Computed values

P42/mnm MgF2(110) on F-43m NbRuSb(110) was studied in r²SCAN+rVV10, where its work per unit area to separate the interface into two free surfaces equals 0.55 J/m^2, its shortest distance across the interface equals 2.23 angstrom and its interface dipole potential equals 0.10 eV. Within r²SCAN+rVV10 with HSE06 band edges, WSi2(001) [I4/mmm]/InGaN2(010) [Pmc21] [wurtzite (10-10)] (remark: this method failed a lab check: a barrier's change between two metals on one substrate) is found to have an Ec − EF at the interface of -0.31 eV and an EF − Ev at the interface of 1.90 eV. VIr3 on H-terminated diamond(111) was studied in r2SCAN meta-GGA, where its γ_int equals 0.66 J/m^2. SrNbO3(010) [Pnma]/PbTiO3(100) [P4mm] was studied in r²SCAN+rVV10 with HSE06 band edges (remark: this method failed a lab check: a barrier's change between two metals on one substrate), where its Ec − EF at the interface equals 0.29 eV and its EF − Ev at the interface equals 2.56 eV.